First-principles data

At the BLYP level, Sb substituting for Bi in NiBiTe in P3m1 (1 in 9) shows a density of states within about 0.4 eV of the Fermi energy of 0.463 states/eV per atom.
At the HSE06 level, neutral antisite Al on the Zn sublattice in orthorhombic ZnVAlO4 in Imma (28-atom cell) shows a density of states within about 0.4 eV of the Fermi energy of 0.057 states/eV per atom, a spin polarization P close to the Fermi level of 100 %, a M_tot per cell of 9 Bohr magnetons and a highest spin magnetic moment among all atomic sites of 1.899 Bohr magnetons.
At the HSE06 level, a Pd-for-Cu substitution (site 3 of 3) in tetragonal TiCu3Zn4 in P4/mmm (1 in 12) shows a density of states within about 0.4 eV of the Fermi energy of 0.416 states/eV per atom.
According to PBEsol, a La-for-Y substitution (next to 3 As and 3 Te) in trigonal Y3AsTe2 in P-3m1 (1 in 12) has a density of states within about 0.4 eV of the Fermi energy of 0.481 states/eV per atom.
At the PBEsol level, TiTaNb in P3m1 shows a density of states within about 0.4 eV of the Fermi energy of 1.439 states/eV per atom.
At the rMS-RPBEl level, Al substituting for B in Sc2Rh5B2Si in P4/mbm (1 in 8) shows a density of states within about 0.4 eV of the Fermi energy of 0.265 states/eV per atom.
At the HSE06 level, a neutral missing Pt atom (site 1 of 4) in monoclinic Sr3Pt8Zn in Cm (36-atom cell) shows a density of states within about 0.4 eV of the Fermi energy of 0.365 states/eV per atom.
At the r2SCAN-L level, tetragonal Nb2Pd9Sb in P4/mmm shows a density of states within about 0.4 eV of the Fermi energy of 0.705 states/eV per atom.